Relaxed structures from a DFT study of Ca on Ga's site next to P on N's site in GaN (P63mc)

They can include metastable forms and reference structures, such as a clean host or a free molecule. Learned potentials proposed many of the starting structures, and made any amorphous part.

A periodic cell (CaGa149N149P, charge +1), relaxed in HSE06:
300
Lattice="15.9242 0 0 -7.9621 13.7908 0 0 0 15.534" pbc="T T T"
Ga 9.559 1.84 0.003
Ga 7.991 4.625 0.006
Ga 1.574 4.719 0
Ga 4.827 4.736 0.018
Ga -3.178 7.324 0.002
Ga 9.557 7.325 0.001
Ga 3.191 7.407 0.003
Ga 6.392 7.392 0.003
Ga -4.758 9.975 0.013
Ga 4.768 10.111 0.003
Ga 7.954 10.083 0
Ga -3.232 12.754 0.02
Ga -0.018 12.86 0.008
Ga 6.543 1.975 0.088
Ga -6.328 12.57 0.125
Ga 3.336 2.291 0.31
N 12.744 1.83 1.947
N -1.58 4.591 1.95
N 11.151 4.585 1.949
N -0.003 7.364 1.947
N -1.599 10.114 1.948
N 3.182 12.872 1.947
N 6.365 1.846 1.965
N 9.546 1.836 1.951
N 1.607 4.619 1.963
N 4.787 4.627 1.968
N 7.962 4.594 1.953
N -3.182 7.34 1.955
N 9.558 7.341 1.953
N 3.191 7.372 1.957
N 6.383 7.365 1.954
N -4.77 10.083 1.964
N 1.589 10.12 1.95
N 4.779 10.114 1.955
N 7.969 10.108 1.953
N -6.359 12.827 2.028
N -3.195 12.873 1.958
N -0.009 12.874 1.954
N 6.373 12.862 1.955
N 0.032 1.827 2.105
N 3.235 1.916 2.129
Ga 1.598 0.91 2.648
Ga 4.799 0.9 2.644
Ga 7.982 0.906 2.611
Ga 11.157 0.918 2.587
Ga 14.348 0.921 2.602
Ga 0.011 3.669 2.606
Ga 6.369 3.71 2.621
Ga 9.562 3.676 2.593
Ga 12.753 3.668 2.581
Ga -1.585 6.424 2.588
Ga 7.967 6.438 2.598
Ga 11.153 6.422 2.59
Ga 1.59 6.463 2.595
Ga 4.785 6.476 2.605
Ga -3.174 9.17 2.599
Ga -0.001 9.198 2.587
Ga 3.183 9.209 2.594
Ga 6.37 9.201 2.595
Ga 9.553 9.176 2.597
Ga -4.762 11.909 2.637
Ga -1.59 11.942 2.596
Ga 7.94 11.936 2.627
Ga 1.595 11.953 2.589
Ga 4.775 11.955 2.59
Ga 3.188 3.781 2.709
N 7.963 0.92 4.547
N 11.145 0.92 4.539
N 9.555 3.676 4.542
N 12.744 3.675 4.537
N -1.587 6.435 4.54
N 7.962 6.433 4.545
N 11.149 6.43 4.541
N 1.596 6.451 4.545
N 4.783 6.45 4.55
N -3.178 9.184 4.545
N 0.001 9.199 4.538
N 3.184 9.202 4.544
N 6.371 9.197 4.543
N 9.555 9.185 4.545
N -1.589 11.949 4.542
N 1.59 11.956 4.539
N 4.774 11.952 4.541
N 1.621 0.906 4.59
N 4.795 0.913 4.574
N 14.325 0.912 4.562
N 0.009 3.694 4.566
N 3.192 3.709 4.619
N 6.372 3.681 4.555
N -4.764 11.935 4.57
N 7.959 11.947 4.567
Ga 0.002 1.841 5.163
Ga 3.197 1.845 5.203
Ga 6.383 1.844 5.197
Ga 9.561 1.84 5.182
Ga 12.74 1.838 5.179
Ga -1.591 4.597 5.18
Ga 1.577 4.624 5.207
Ga 4.797 4.624 5.209
Ga 7.973 4.599 5.188
Ga 11.154 4.592 5.175
Ga -3.18 7.345 5.177
Ga 9.56 7.347 5.181
Ga -0.002 7.362 5.177
Ga 3.185 7.368 5.184
Ga 6.377 7.364 5.186
Ga -4.772 10.09 5.185
Ga -1.59 10.108 5.18
Ga 1.591 10.118 5.178
Ga 4.777 10.117 5.179
Ga 7.964 10.104 5.184
Ga -6.364 12.858 5.196
Ga -3.174 12.859 5.196
Ga 0.003 12.868 5.184
Ga 3.184 12.873 5.176
Ga 6.361 12.872 5.187
N 0 1.841 7.127
N 6.379 1.845 7.139
N 9.553 1.838 7.132
N 12.735 1.839 7.131
N -1.595 4.598 7.131
N 1.586 4.614 7.145
N 4.796 4.613 7.144
N 7.966 4.596 7.136
N 11.146 4.594 7.126
N -3.184 7.349 7.127
N 9.557 7.348 7.13
N -0.001 7.361 7.127
N 3.188 7.362 7.133
N 6.376 7.359 7.134
N -4.775 10.097 7.129
N -1.592 10.112 7.13
N 1.591 10.117 7.129
N 4.778 10.114 7.129
N 7.965 10.102 7.128
N -6.367 12.863 7.143
N -3.177 12.864 7.135
N 0 12.873 7.133
N 3.181 12.872 7.127
N 6.364 12.869 7.133
N 3.194 1.845 7.151
Ga 3.19 3.704 7.742
Ga -4.77 11.934 7.748
Ga 7.953 11.94 7.747
Ga 1.586 0.919 7.752
Ga 4.792 0.913 7.752
Ga 7.968 0.918 7.772
Ga 11.146 0.917 7.763
Ga 14.33 0.92 7.755
Ga -0.003 3.68 7.76
Ga 6.378 3.682 7.777
Ga 9.559 3.676 7.768
Ga 12.738 3.678 7.76
Ga -1.59 6.436 7.762
Ga 7.965 6.436 7.769
Ga 11.15 6.43 7.764
Ga 1.591 6.452 7.77
Ga 4.781 6.452 7.773
Ga -3.18 9.183 7.764
Ga 0.001 9.196 7.767
Ga 3.184 9.201 7.765
Ga 6.369 9.196 7.767
Ga 9.554 9.184 7.765
Ga -1.586 11.945 7.768
Ga 1.593 11.953 7.767
Ga 4.772 11.952 7.763
N 1.588 0.917 9.72
N 4.795 0.906 9.699
N 7.959 0.919 9.728
N 11.138 0.916 9.714
N 14.325 0.916 9.712
N 0.002 3.684 9.715
N 3.193 3.718 9.68
N 6.37 3.676 9.731
N 9.554 3.675 9.721
N 12.737 3.678 9.708
N -1.589 6.438 9.711
N 7.962 6.432 9.72
N 11.148 6.429 9.716
N 1.592 6.453 9.717
N 4.78 6.451 9.721
N -3.18 9.183 9.714
N 0 9.197 9.718
N 3.182 9.202 9.716
N 6.368 9.196 9.717
N 9.552 9.183 9.715
N -4.766 11.926 9.691
N -1.59 11.946 9.719
N 7.948 11.933 9.689
N 1.588 11.955 9.719
N 4.769 11.952 9.712
Ga 3.21 1.877 10.234
Ga 6.37 1.838 10.348
Ga 12.728 1.841 10.337
Ga -0.024 1.851 10.33
Ga -1.6 4.602 10.34
Ga 1.597 4.615 10.333
Ga 4.782 4.616 10.345
Ga -3.183 7.345 10.349
Ga -4.775 10.09 10.341
Ga 7.962 10.105 10.349
Ga -6.371 12.826 10.272
Ga -3.19 12.853 10.327
Ga 6.366 12.86 10.333
Ga 9.554 1.838 10.354
Ga 7.967 4.597 10.355
Ga 11.149 4.593 10.353
Ga 9.558 7.346 10.351
Ga -0.003 7.36 10.354
Ga 3.184 7.368 10.352
Ga 6.375 7.362 10.352
Ga -1.594 10.107 10.352
Ga 1.59 10.117 10.353
Ga 4.775 10.116 10.35
Ga -0.002 12.868 10.353
Ga 3.182 12.871 10.353
N 3.229 1.917 12.158
N -6.367 12.813 12.212
N -0.013 1.847 12.324
N 6.348 1.836 12.33
N 9.538 1.835 12.31
N 12.718 1.843 12.279
N -1.604 4.602 12.283
N 1.613 4.625 12.28
N 4.79 4.626 12.303
N 7.96 4.591 12.312
N 11.145 4.588 12.307
N -3.186 7.341 12.299
N 9.556 7.339 12.304
N -0.005 7.362 12.306
N 3.189 7.373 12.302
N 6.38 7.365 12.303
N -4.777 10.076 12.291
N -1.601 10.113 12.307
N 1.587 10.121 12.306
N 4.777 10.113 12.301
N 7.968 10.106 12.305
N 6.371 12.845 12.278
N -3.207 12.854 12.288
N -0.014 12.873 12.311
N 3.18 12.871 12.307
Ga 1.638 0.916 12.59
Ga 4.732 0.914 12.826
Ga 7.951 0.916 12.927
Ga 11.139 0.919 12.939
Ga 14.277 0.885 12.921
Ga 0.008 3.741 12.927
Ga 3.194 3.714 12.909
Ga 6.363 3.69 12.925
Ga 9.556 3.674 12.94
Ga 12.745 3.671 12.938
Ga -1.593 6.432 12.943
Ga 7.962 6.435 12.935
Ga 11.15 6.424 12.94
Ga 1.596 6.461 12.938
Ga 4.783 6.468 12.933
Ga -3.182 9.171 12.937
Ga -0.003 9.199 12.94
Ga 3.182 9.208 12.94
Ga 6.369 9.202 12.935
Ga 9.551 9.173 12.938
Ga -4.79 11.899 12.92
Ga -1.605 11.948 12.932
Ga 4.774 11.948 12.94
Ga 7.965 11.948 12.921
Ga 1.587 11.955 12.942
P 2.461 0.666 14.713
N 4.261 0.752 14.778
N 14.155 0.8 14.816
N 0.033 3.886 14.827
N 7.912 0.918 14.894
N 11.097 0.915 14.89
N 6.355 3.704 14.898
N 9.547 3.672 14.898
N 12.749 3.667 14.892
N 3.239 3.875 14.883
N 7.956 6.434 14.892
N 11.146 6.417 14.896
N -1.596 6.453 14.892
N 1.61 6.527 14.889
N 4.801 6.519 14.888
N -3.16 9.143 14.889
N -0.006 9.218 14.892
N 3.177 9.223 14.892
N 6.367 9.208 14.89
N 9.54 9.151 14.896
N -4.746 11.757 14.889
N 4.747 11.919 14.891
N 7.96 11.936 14.893
N -1.613 11.963 14.893
N 1.57 11.966 14.896
Ca 0.139 1.755 15.396
Ga 12.721 1.815 15.52
Ga -1.577 4.612 15.523
Ga 11.162 4.581 15.531
Ga -0.012 7.38 15.525
Ga -1.599 10.102 15.529
Ga 1.586 10.127 15.531
Ga 6.325 12.844 15.531
Ga 3.176 12.869 15.526

A periodic cell (CaGa149N149P, net moment 1 μB), relaxed in HSE06:
300
Lattice="15.9242 0 0 -7.9621 13.7908 0 0 0 15.534" pbc="T T T"
N 3.287 1.839 1.952
N 6.402 1.849 1.952
N 9.521 1.849 1.952
N 12.636 1.839 1.952
N 4.782 4.6 1.954
N 7.962 4.603 1.952
N 11.141 4.6 1.954
N -1.644 4.686 1.952
N 1.643 4.686 1.952
N -3.211 7.378 1.952
N -0.001 7.369 1.952
N 3.209 7.378 1.952
N 6.374 7.352 1.952
N 9.549 7.352 1.952
N -4.77 10.08 1.952
N -1.594 10.112 1.951
N 1.593 10.112 1.951
N 4.769 10.08 1.952
N 7.961 10.106 1.954
N -6.319 12.782 1.952
N 6.318 12.782 1.952
N -3.173 12.864 1.952
N -0.001 12.872 1.951
N 3.172 12.864 1.952
P -0.001 1.839 2.074
Ga 1.861 0.764 2.644
Ga 14.062 0.764 2.644
Ga 4.85 0.912 2.594
Ga 7.962 0.916 2.595
Ga 11.073 0.912 2.594
Ga 3.191 3.681 2.59
Ga 6.375 3.683 2.587
Ga 9.548 3.683 2.587
Ga 12.732 3.681 2.59
Ga -0.001 3.988 2.644
Ga 4.784 6.438 2.587
Ga 7.962 6.435 2.589
Ga 11.139 6.438 2.587
Ga -1.623 6.503 2.594
Ga 1.622 6.503 2.594
Ga -3.182 9.195 2.595
Ga -0.001 9.205 2.586
Ga 3.181 9.195 2.595
Ga 6.371 9.186 2.587
Ga 9.552 9.186 2.587
Ga -4.735 11.892 2.594
Ga -1.583 11.946 2.586
Ga 1.582 11.946 2.586
Ga 4.734 11.892 2.594
Ga 7.961 11.944 2.59
N 4.791 0.916 4.548
N 7.962 0.916 4.547
N 11.132 0.916 4.548
N 3.184 3.677 4.547
N 6.371 3.677 4.541
N 9.552 3.677 4.541
N 12.739 3.677 4.547
N -1.597 6.449 4.548
N 1.596 6.449 4.548
N 4.778 6.437 4.541
N 7.961 6.435 4.542
N 11.145 6.437 4.541
N -3.182 9.195 4.547
N -0.001 9.198 4.54
N 3.181 9.195 4.547
N 6.368 9.192 4.541
N 9.555 9.192 4.541
N -4.768 11.941 4.548
N -1.589 11.95 4.54
N 1.588 11.95 4.54
N 4.767 11.941 4.548
N 7.961 11.952 4.547
N 1.631 0.896 4.579
N 14.291 0.896 4.579
N -0.001 3.723 4.579
Ga -0.001 1.838 5.145
Ga 3.211 1.846 5.202
Ga 6.378 1.841 5.184
Ga 9.545 1.841 5.184
Ga 12.712 1.846 5.202
Ga -1.612 4.616 5.202
Ga 1.611 4.616 5.202
Ga 4.783 4.6 5.175
Ga 7.962 4.599 5.178
Ga 11.14 4.6 5.175
Ga -3.192 7.361 5.184
Ga -0.001 7.364 5.181
Ga 3.191 7.361 5.184
Ga 6.371 7.354 5.178
Ga 9.552 7.354 5.178
Ga -4.776 10.104 5.184
Ga -1.591 10.114 5.18
Ga 1.59 10.114 5.18
Ga 4.775 10.104 5.184
Ga 7.962 10.106 5.175
Ga -6.363 12.845 5.202
Ga 6.362 12.845 5.202
Ga -3.178 12.867 5.181
Ga -0.001 12.869 5.18
Ga 3.176 12.867 5.181
N -0.001 1.838 7.108
N 3.188 1.839 7.146
N 6.372 1.841 7.132
N 9.551 1.841 7.132
N 12.735 1.839 7.146
N -1.595 4.6 7.146
N 1.594 4.6 7.146
N 4.781 4.599 7.126
N 7.962 4.598 7.13
N 11.142 4.599 7.126
N -3.189 7.356 7.132
N -0.001 7.359 7.13
N 3.188 7.356 7.132
N 6.37 7.354 7.13
N 9.553 7.354 7.13
N -4.779 10.11 7.132
N -1.593 10.113 7.131
N 1.591 10.113 7.131
N 4.777 10.11 7.132
N 7.962 10.108 7.126
N -6.369 12.867 7.146
N -3.182 12.869 7.13
N -0.001 12.871 7.131
N 3.181 12.869 7.13
N 6.368 12.867 7.146
Ga 1.586 0.923 7.772
Ga 4.785 0.915 7.768
Ga 7.962 0.918 7.768
Ga 11.138 0.915 7.768
Ga 14.337 0.923 7.772
Ga -0.001 3.67 7.772
Ga 3.194 3.683 7.767
Ga 6.371 3.679 7.767
Ga 9.552 3.679 7.767
Ga 12.729 3.683 7.767
Ga -1.593 6.445 7.768
Ga 1.592 6.445 7.768
Ga 4.779 6.436 7.767
Ga 7.962 6.435 7.767
Ga 11.144 6.436 7.767
Ga -3.184 9.194 7.768
Ga -0.001 9.196 7.769
Ga 3.183 9.194 7.768
Ga 6.37 9.191 7.767
Ga 9.553 9.191 7.767
Ga -4.77 11.947 7.768
Ga 4.769 11.947 7.768
Ga 7.962 11.941 7.767
Ga -1.591 11.951 7.769
Ga 1.59 11.951 7.769
N 1.584 0.923 9.734
N 4.785 0.915 9.712
N 7.962 0.918 9.716
N 11.138 0.915 9.712
N 14.339 0.923 9.734
N -0.001 3.669 9.734
N 3.193 3.683 9.709
N 6.37 3.679 9.717
N 9.553 3.679 9.717
N 12.73 3.683 9.709
N -1.593 6.445 9.712
N 1.592 6.445 9.712
N 4.779 6.436 9.717
N 7.961 6.435 9.718
N 11.144 6.436 9.717
N -3.184 9.194 9.716
N -0.001 9.195 9.719
N 3.183 9.194 9.716
N 6.37 9.192 9.717
N 9.553 9.192 9.717
N -4.77 11.947 9.712
N 4.769 11.947 9.712
N 7.962 11.941 9.709
N -1.591 11.951 9.719
N 1.59 11.951 9.719
Ga 3.199 1.845 10.334
Ga 12.724 1.845 10.334
Ga -1.605 4.606 10.334
Ga 1.604 4.606 10.334
Ga -6.368 12.856 10.334
Ga 6.367 12.856 10.334
Ga -0.001 1.839 10.413
Ga 6.373 1.84 10.353
Ga 9.55 1.84 10.353
Ga 4.781 4.599 10.358
Ga 7.961 4.598 10.355
Ga 11.142 4.599 10.358
Ga -3.188 7.357 10.353
Ga -0.001 7.358 10.356
Ga 3.187 7.357 10.353
Ga 6.37 7.354 10.355
Ga 9.553 7.354 10.355
Ga -4.777 10.109 10.353
Ga -1.593 10.113 10.355
Ga 1.592 10.113 10.355
Ga 4.776 10.109 10.353
Ga 7.961 10.108 10.358
Ga -3.183 12.87 10.356
Ga -0.001 12.871 10.355
Ga 3.182 12.87 10.356
N 6.379 1.844 12.3
N 9.544 1.844 12.3
N 3.224 1.853 12.272
N 12.699 1.853 12.272
N -1.626 4.624 12.272
N 1.624 4.624 12.272
N 4.783 4.6 12.309
N 7.961 4.599 12.306
N 11.14 4.6 12.309
N -3.195 7.361 12.3
N -0.001 7.357 12.306
N 3.193 7.361 12.3
N 6.371 7.354 12.306
N 9.552 7.354 12.306
N -4.777 10.102 12.3
N -1.593 10.113 12.305
N 1.592 10.113 12.305
N 4.776 10.102 12.3
N 7.961 10.106 12.309
N -6.363 12.829 12.272
N 6.362 12.829 12.272
N -3.183 12.87 12.306
N -0.001 12.871 12.305
N 3.182 12.87 12.306
N 0 1.839 12.422
Ga 1.697 0.859 12.897
Ga 4.798 0.919 12.945
Ga 7.962 0.919 12.94
Ga 11.125 0.919 12.945
Ga 14.227 0.859 12.897
Ga 3.189 3.68 12.94
Ga 6.372 3.678 12.943
Ga 9.551 3.678 12.943
Ga 12.734 3.68 12.94
Ga -0.001 3.798 12.897
Ga 4.779 6.438 12.944
Ga 7.961 6.435 12.942
Ga 11.144 6.438 12.943
Ga -1.604 6.455 12.945
Ga 1.602 6.455 12.945
Ga -3.185 9.194 12.94
Ga -0.001 9.197 12.944
Ga 3.184 9.194 12.94
Ga 6.368 9.19 12.943
Ga 9.555 9.19 12.943
Ga -4.767 11.933 12.945
Ga 4.766 11.933 12.945
Ga 7.962 11.947 12.94
Ga -1.591 11.95 12.944
Ga 1.589 11.95 12.944
N 1.882 0.752 14.798
N 14.042 0.752 14.798
N -0.001 4.011 14.799
N 4.852 0.913 14.891
N 7.962 0.914 14.889
N 11.071 0.913 14.891
N 3.182 3.676 14.9
N 6.374 3.682 14.897
N 9.549 3.682 14.897
N 12.741 3.676 14.9
N 4.783 6.437 14.897
N 7.962 6.435 14.894
N 11.14 6.437 14.897
N -1.625 6.504 14.891
N 1.624 6.504 14.891
N -3.181 9.196 14.889
N -0.001 9.204 14.894
N 3.18 9.196 14.889
N 6.371 9.187 14.897
N 9.552 9.187 14.897
N -4.734 11.889 14.891
N -1.584 11.946 14.894
N 1.583 11.946 14.894
N 4.733 11.889 14.891
N 7.962 11.955 14.9
Ca 0 1.838 14.996
Ga 3.256 1.816 15.52
Ga 6.399 1.844 15.532
Ga 9.525 1.844 15.532
Ga 12.667 1.816 15.52
Ga 4.778 4.598 15.531
Ga 7.962 4.603 15.532
Ga 11.145 4.598 15.531
Ga -1.609 4.67 15.52
Ga 1.608 4.67 15.52
Ga -3.205 7.378 15.532
Ga -0.001 7.366 15.522
Ga 3.203 7.378 15.532
Ga 6.375 7.352 15.532
Ga 9.548 7.352 15.532
Ga -4.768 10.085 15.532
Ga -1.593 10.113 15.527
Ga 1.592 10.113 15.527
Ga 4.767 10.085 15.532
Ga 7.961 10.111 15.531
Ga -6.314 12.82 15.52
Ga 6.313 12.82 15.52
Ga -3.175 12.865 15.522
Ga -0.001 12.871 15.527
Ga 3.174 12.865 15.522

A periodic cell (CaGa149N149P, charge -1), relaxed in HSE06:
300
Lattice="15.9242 0 0 -7.9621 13.7908 0 0 0 15.534" pbc="T T T"
Ga 6.394 1.843 0.002
Ga 9.529 1.843 0.002
Ga 7.962 4.602 0
Ga -3.201 7.374 0.002
Ga 3.201 7.374 0.002
Ga 6.374 7.352 0
Ga 9.55 7.352 0
Ga -4.769 10.089 0.002
Ga 4.768 10.089 0.002
P 0 1.839 1.883
N 3.275 1.833 1.957
N 6.398 1.846 1.955
N 9.525 1.846 1.955
N 12.648 1.833 1.957
N 4.78 4.599 1.954
N 7.962 4.602 1.953
N 11.143 4.599 1.954
N -1.634 4.678 1.957
N 1.633 4.678 1.957
N -3.206 7.376 1.955
N 0 7.371 1.953
N 3.205 7.376 1.955
N 6.374 7.352 1.953
N 9.55 7.352 1.953
N -4.77 10.084 1.955
N -1.593 10.113 1.952
N 1.592 10.113 1.952
N 4.769 10.084 1.955
N 7.962 10.109 1.954
N -6.32 12.795 1.957
N 6.319 12.795 1.957
N -3.172 12.863 1.953
N 0 12.871 1.952
N 3.171 12.863 1.953
Ga 4.831 0.913 2.593
Ga 7.962 0.916 2.595
Ga 11.092 0.913 2.593
Ga 3.178 3.674 2.584
Ga 6.371 3.681 2.586
Ga 9.552 3.681 2.586
Ga 12.745 3.674 2.584
Ga 4.781 6.436 2.586
Ga 7.962 6.435 2.588
Ga 11.143 6.435 2.586
Ga -1.615 6.486 2.593
Ga 1.614 6.486 2.593
Ga -3.183 9.195 2.595
Ga 0 9.202 2.585
Ga 3.182 9.195 2.595
Ga 6.371 9.19 2.586
Ga 9.552 9.19 2.586
Ga -4.745 11.908 2.593
Ga -1.586 11.948 2.585
Ga 1.585 11.948 2.585
Ga 4.744 11.908 2.593
Ga 7.962 11.959 2.584
Ga 1.774 0.814 2.654
Ga 14.149 0.814 2.654
Ga 0 3.888 2.654
N 4.794 0.915 4.55
N 7.962 0.915 4.548
N 11.129 0.915 4.55
N 3.184 3.677 4.548
N 6.372 3.678 4.541
N 9.551 3.678 4.541
N 12.739 3.677 4.548
N 4.779 6.438 4.541
N 7.962 6.435 4.543
N 11.145 6.438 4.541
N -1.598 6.452 4.55
N 1.597 6.452 4.55
N -3.182 9.196 4.548
N 0 9.199 4.541
N 3.181 9.195 4.548
N 6.368 9.191 4.541
N 9.555 9.191 4.541
N -4.766 11.939 4.55
N -1.588 11.949 4.541
N 1.587 11.949 4.541
N 4.765 11.939 4.55
N 7.962 11.952 4.548
N 1.641 0.891 4.603
N 14.282 0.891 4.603
N 0 3.734 4.602
Ga 0 1.839 5.108
Ga 3.207 1.841 5.2
Ga 6.377 1.841 5.181
Ga 9.547 1.841 5.181
Ga 12.716 1.841 5.2
Ga -1.607 4.615 5.2
Ga 1.606 4.615 5.2
Ga 4.779 4.598 5.171
Ga 7.962 4.598 5.177
Ga 11.144 4.598 5.171
Ga -3.191 7.36 5.181
Ga 0 7.362 5.178
Ga 3.19 7.36 5.181
Ga 6.37 7.354 5.177
Ga 9.553 7.354 5.177
Ga -4.776 10.106 5.181
Ga -1.591 10.114 5.18
Ga 1.59 10.114 5.18
Ga 4.775 10.105 5.181
Ga 7.962 10.11 5.171
Ga -6.361 12.85 5.2
Ga -3.179 12.867 5.178
Ga -0.001 12.869 5.18
Ga 3.178 12.867 5.178
Ga 6.36 12.85 5.2
N 0 1.839 7.099
N 3.195 1.841 7.148
N 6.374 1.841 7.132
N 9.549 1.841 7.132
N 12.729 1.841 7.148
N -1.6 4.604 7.148
N 1.599 4.604 7.148
N 4.785 4.601 7.123
N 7.962 4.598 7.13
N 11.139 4.601 7.123
N -3.19 7.357 7.132
N 0 7.361 7.129
N 3.189 7.357 7.132
N 6.371 7.354 7.13
N 9.553 7.354 7.13
N -4.778 10.108 7.132
N -1.592 10.113 7.132
N 1.591 10.113 7.132
N 4.777 10.108 7.132
N 7.962 10.104 7.123
N -6.367 12.861 7.148
N -3.18 12.868 7.129
N 0 12.87 7.132
N 3.179 12.868 7.129
N 6.366 12.861 7.148
Ga 1.584 0.924 7.755
Ga 4.786 0.915 7.765
Ga 7.962 0.919 7.768
Ga 11.138 0.915 7.765
Ga 14.339 0.924 7.755
Ga 0 3.668 7.755
Ga 3.195 3.684 7.761
Ga 6.371 3.679 7.766
Ga 9.552 3.679 7.766
Ga 12.728 3.684 7.761
Ga -1.594 6.445 7.765
Ga 1.593 6.445 7.765
Ga 4.779 6.436 7.766
Ga 7.962 6.435 7.767
Ga 11.144 6.436 7.766
Ga -3.185 9.194 7.768
Ga 0 9.196 7.77
Ga 3.184 9.194 7.768
Ga 6.37 9.191 7.766
Ga 9.553 9.191 7.766
Ga -4.769 11.946 7.765
Ga 4.769 11.946 7.764
Ga 7.962 11.939 7.761
Ga -1.591 11.951 7.77
Ga 1.59 11.951 7.77
N 1.589 0.921 9.72
N 4.789 0.912 9.709
N 7.962 0.917 9.717
N 11.134 0.912 9.709
N 14.335 0.921 9.72
N 0 3.674 9.72
N 3.198 3.685 9.701
N 6.371 3.679 9.717
N 9.552 3.679 9.717
N 12.725 3.685 9.701
N -1.593 6.45 9.709
N 1.592 6.45 9.709
N 4.779 6.437 9.717
N 7.962 6.436 9.719
N 11.145 6.437 9.717
N -3.184 9.194 9.717
N 0 9.196 9.72
N 3.183 9.194 9.717
N 6.369 9.191 9.717
N 9.554 9.191 9.717
N -4.766 11.944 9.709
N 4.765 11.944 9.709
N 7.962 11.936 9.701
N -1.591 11.951 9.72
N 1.59 11.951 9.72
Ga 3.2 1.846 10.32
Ga 12.723 1.846 10.32
Ga -1.607 4.607 10.32
Ga 1.606 4.607 10.32
Ga -6.368 12.854 10.321
Ga 6.367 12.854 10.32
Ga 0 1.839 10.39
Ga 6.372 1.839 10.355
Ga 9.551 1.839 10.355
Ga 4.781 4.599 10.359
Ga 7.962 4.597 10.357
Ga 11.142 4.599 10.359
Ga -3.187 7.357 10.355
Ga 0 7.357 10.357
Ga 3.187 7.357 10.355
Ga 6.369 7.355 10.357
Ga 9.554 7.355 10.357
Ga -4.777 10.11 10.355
Ga -1.593 10.113 10.357
Ga 1.592 10.113 10.357
Ga 4.776 10.11 10.355
Ga 7.962 10.108 10.359
Ga -3.183 12.87 10.357
Ga 0 12.871 10.357
Ga 3.182 12.87 10.357
N 6.379 1.843 12.301
N 9.544 1.843 12.301
N 3.232 1.858 12.254
N 12.691 1.858 12.254
N -1.633 4.628 12.254
N 1.632 4.628 12.254
N 4.784 4.601 12.309
N 7.962 4.599 12.307
N 11.14 4.601 12.309
N -3.194 7.361 12.301
N 0 7.356 12.307
N 3.193 7.361 12.301
N 6.371 7.354 12.307
N 9.552 7.354 12.307
N -4.776 10.102 12.301
N -1.593 10.113 12.307
N 1.592 10.113 12.307
N 4.776 10.102 12.301
N 7.962 10.105 12.309
N -6.363 12.82 12.254
N 6.362 12.82 12.254
N -3.184 12.871 12.307
N 0 12.871 12.307
N 3.184 12.871 12.307
N 0 1.839 12.377
Ga 1.705 0.854 12.865
Ga 4.794 0.921 12.95
Ga 7.962 0.92 12.944
Ga 11.13 0.921 12.949
Ga 14.219 0.854 12.865
Ga 3.186 3.678 12.939
Ga 6.371 3.678 12.946
Ga 9.552 3.678 12.946
Ga 12.738 3.678 12.939
Ga 0 3.807 12.865
Ga -1.603 6.449 12.95
Ga 1.602 6.449 12.95
Ga 4.778 6.437 12.946
Ga 7.962 6.436 12.944
Ga 11.145 6.437 12.946
Ga -3.186 9.193 12.944
Ga 0 9.195 12.947
Ga 3.185 9.193 12.944
Ga 6.369 9.192 12.946
Ga 9.555 9.192 12.946
Ga -4.771 11.936 12.95
Ga 4.77 11.936 12.949
Ga -1.592 11.951 12.947
Ga 1.591 11.951 12.947
Ga 7.962 11.95 12.939
N 1.901 0.741 14.748
N 14.022 0.741 14.748
N 0 4.034 14.748
N 4.849 0.916 14.894
N 7.962 0.916 14.892
N 11.074 0.916 14.894
Ca 0 1.838 14.899
N 3.178 3.674 14.896
N 6.373 3.683 14.899
N 9.55 3.683 14.899
N 12.745 3.674 14.896
N 4.783 6.436 14.899
N 7.962 6.436 14.895
N 11.14 6.436 14.899
N -1.626 6.5 14.894
N 1.625 6.5 14.894
N -3.182 9.195 14.892
N 0 9.203 14.896
N 3.181 9.195 14.892
N 6.372 9.188 14.899
N 9.551 9.188 14.899
N -4.739 11.891 14.894
N -1.585 11.947 14.896
N 1.584 11.947 14.896
N 4.738 11.891 14.894
N 7.962 11.959 14.896
Ga 3.234 1.811 15.528
Ga 12.69 1.811 15.527
Ga 4.771 4.593 15.532
Ga 11.152 4.593 15.532
Ga -1.593 4.653 15.527
Ga 1.592 4.653 15.528
Ga 0 7.36 15.523
Ga -1.593 10.113 15.529
Ga 1.593 10.113 15.529
Ga 7.962 10.12 15.532
Ga -6.321 12.843 15.527
Ga 6.32 12.842 15.528
Ga -3.181 12.868 15.523
Ga 0 12.872 15.529
Ga 3.18 12.868 15.523
